Simulation summary

formula; space group; method; remark; ΔE_f [eV atom⁻¹]; lab value
YCuSe2; No. 12; PET-OMAD-S (machine-learned potential); -; -1.2; -
YRh2Si2; No. 139; PET-OMat-S (machine-learned potential); -; -1.1; -
β-RbCuC2; -; LDA; doubtful: it includes the strain energy of another functional's geometry; 0.4; -
LaRu2Zn2C; No. 123; r2SCAN; -; -0.3; -
ZrTiN2; P3m1; PET-OMat-S (machine-learned potential); -; -1.8; -
Nb4N5; I4/m; r2SCAN; -; -1.3; -
Na3PO4; No. 62; r2SCAN; -; -2.4; Na3PO4 (P-421c): formation enthalpy -1920 kJ/mol (298 K)
Ba2Ru2O7; No. 227; r2SCAN; -; -1.7; -